First-principles data

compound, symmetry, method, remark, result
Ba2YFeO5, P21/c, r²SCAN+U, -, spacing between the uppermost valence band and the next one of like spin 0.00 eV
La5IrSb2, Pnma, r²SCAN+rVV10, -, formation energy from the elements -1.08 eV/atom
GdNbO4, I41/a, r2SCAN, elastically unstable, elastic modulus c11 243 GPa; elastic modulus c12 129 GPa; elastic modulus c13 73.4 GPa; elastic modulus c33 205 GPa; elastic modulus c44 38.0 GPa; elastic modulus c66 12.5 GPa
Nb3WSe2S6, Imm2, HSE06, -, calculated band gap E_g 0.00 eV